Simulation summary

Formula, Symmetry, System, Functional, Remark, Result
Zr3TaSe8, -, two-dimensional crystal, DFT-r2SCAN, -, density of states within about 0.4 eV of the Fermi level 0.337 states/eV per atom
PtS2, "P6_3mc, no. 186", "two-dimensional crystal, 2 ML", HSE06+D3(BJ), -, calculated smallest direct gap 2.268 eV
Ti6Pt7Al16, "Fm-3m, no. 225", -, optB86b-vdW, -, density of states within about 0.4 eV of the Fermi level 0.340 states/eV per atom
Pd2P, P31m, "neutral H interstitial, 27-atom cell, P-rich", rMS-RPBEl, doubtful: it includes the strain energy of another functional's geometry, formation energy 0.97 eV
TiHg(110), "P4/mmm, no. 123", 12.7-Å-thick slab, DFT-r2SCAN, -, density of states within about 0.2 eV of the Fermi level 0.733 states/eV per atom; spin polarisation near the Fermi level 23.12 %; largest spin moment on one atom 1.525 μB
BiAlO3, -, "(100) film, about 8 Å thick (on the ordered crystal's own axes), with La for the outermost Bi", DFT-HSE06, -, electron affinity 2.37 eV
SnGeSeTe, R3m, "(010) surface, 6.3 Å film", DFT (LDA), -, electron affinity 4.44 eV
Cu3AsS4, Pmn21, "Pb substituting for Cu (site 1 of 2), 1 in 12", BEEF-vdW, doubtful: it includes the strain energy of another functional's geometry, substitution energy 0.50 eV
CrIr(11-20), "P-6m2, no. 187", 12.0-Å-thick slab, TM, -, calculated band gap 0.00 eV
MgZr3Pt2PdAl2, "Cm, no. 8", "neutral Mg_Pt defect, 27-atom simulation cell, with respect to the elemental phases", DFT-HSE06, doubtful: it includes the strain energy of another functional's geometry, formation energy 3.24 eV
Rb2VF2Cl4, C2/m, -, DFT-HSE06, -, lattice constant a 9.306 Å; lattice constant b 10.21 Å; lattice constant c 6.800 Å; density 2.746 g/cm³; mean distance to the nearest neighbour 2.348 Å; β of the conventional cell 131.3 °
CdHg2SeTe2, Imm2, -, DFT-HSE06, -, calculated band gap 0.26 eV
Pd2B, Pnnm, "Au substituting for Pd, 1 in 16", DFT-HSE06, doubtful: it includes the strain energy of another functional's geometry, substitution energy 1.24 eV
BeZn5S3Se3, "Cm, no. 8", "As_S defect (site 2 of 3), substituted fraction x = 1/9", DFT-r2SCAN, -, calculated widest gap near the Fermi level 2.043 eV; calculated gap between filled and empty levels 0.000 eV
Ti3VS8, "Immm, no. 71", -, MACE-MPA-0 (machine-learned potential), -, formation energy -1.04 eV per atom
CaPt2GeSi(100), "P4/nmm, no. 129", 8.5-Å-thick slab, DFT-HSE06, doubtful: it includes the strain energy of another functional's geometry, surface energy 0.98 J/m²